DFT results

hybrid DFT (HSE06) run on Pb2Zn2S3Te (Amm2, no. 38), at 3 GPa finished: calculated smallest direct gap = 1.578 eV
hybrid DFT (HSE06) run on Sn3PbTe4 (Pm-3m), at 1.5 GPa (remark: doubtful: the gap is so narrow that the bands may be crossed or inverted) finished: calculated smallest direct gap = 0.029 eV